Q: What does r2SCAN on PBEsol geometries give for Al lattice sites left vacant at random in AuAl (space group #11) (6.0 per 100 lattice sites, or 12% of the Al sites) (remark: the perfect host distorts too; a cell changed shape, which a film might not allow)?
A: The rough share of the projected density of states at the Fermi level (on Al) is 23 % and the rough share of the projected density of states at the Fermi level (on Au) is 77 %.

Task: estimate the r2SCAN on PBEsol geometries result for amorphous Ir80C20 (a-Ir80C20) (melt-quenched) (remark: some light atoms bonded to each other; not fully relaxed; a learned potential made the glass).
Answer: rough share of the projected density of states at the Fermi level (on Ir) 98 % and rough share of the projected density of states at the Fermi level (on C) 2 %

Task: estimate the r2SCAN on PBEsol geometries result for Si randomly substituted for Ir in IrSi (iridium monosilicide) (space group #62) (6.0 per 100 lattice sites, or 12% of the Ir sites) (remark: a cell changed shape, which a film might not allow).
Answer: rough share of the projected density of states at the Fermi level (on Si) 20 % and rough share of the projected density of states at the Fermi level (on Ir) 80 %

Task: estimate the r2SCAN on PBEsol geometries result for Cl randomly substituted for Ru in RuAl (ruthenium aluminide) (space group #221) (2.8 per 100 lattice sites, or 6% of the Ru sites).
Answer: rough share of the projected density of states at the Fermi level (on Ru) 99 %, rough share of the projected density of states at the Fermi level (on Al) 0.0 % and rough share of the projected density of states at the Fermi level (on Cl) 1 %